{"formula": "rhombohedral RbHoO2(0001)/orthorhombic SrGd2O4(100)", "xc": "r2SCAN+rVV10 with HSE06 band edges", "remark": "4f levels left out", "valence band step from SrGd2O4 to RbHoO2 [eV]": 0.00762, "conduction band step from SrGd2O4 to RbHoO2 [eV]": -0.0163}
{"formula": "cubic NiO(100)/cubic LiAlGe(110)", "xc": "r2SCAN+rVV10 with HSE06 band edges", "valence band step from LiAlGe to NiO [eV]": -2.08, "conduction band step from LiAlGe to NiO [eV]": 2.22}
{"formula": "P4/nmm PrOI(001) on R-3m RbNdS2(10-14)", "xc": "r2SCAN+rVV10 with HSE06 band edges", "remark": "4f levels left out", "valence band step from RbNdS2 to PrOI [eV]": -1.51, "conduction band step from RbNdS2 to PrOI [eV]": -0.262}
{"formula": "orthorhombic LaGaO3(110)/rhombohedral Ga2O3(01-12)", "xc": "r2SCAN+rVV10 with HSE06 band edges", "valence band step from Ga2O3 to LaGaO3 [eV]": 0.0534, "conduction band step from Ga2O3 to LaGaO3 [eV]": 0.923}
{"formula": "orthorhombic Mg2PN3(100)/tetragonal MgF2(101)", "xc": "r2SCAN+rVV10 with HSE06 band edges", "valence band step from MgF2 to Mg2PN3 [eV]": 4.65, "conduction band step from MgF2 to Mg2PN3 [eV]": 0.172}
{"formula": "P63/mmc AgAlO2(11-20) on R-3m RbSmSe2(10-14)", "xc": "r2SCAN+rVV10 with HSE06 band edges", "remark": "4f levels left out", "valence band step from RbSmSe2 to AgAlO2 [eV]": -1.45, "conduction band step from RbSmSe2 to AgAlO2 [eV]": -1.09}
{"formula": "cubic Rb2PtCl6(100)/cubic MgTe2(100)", "xc": "r2SCAN+rVV10 with HSE06 band edges", "valence band step from MgTe2 to Rb2PtCl6 [eV]": -2.02, "conduction band step from MgTe2 to Rb2PtCl6 [eV]": -0.747}
{"formula": "orthorhombic K2SO4(100)/hexagonal GaN(11-20)", "xc": "r2SCAN+rVV10 with HSE06 band edges", "valence band step from GaN to K2SO4 [eV]": -1.45, "conduction band step from GaN to K2SO4 [eV]": 2.93}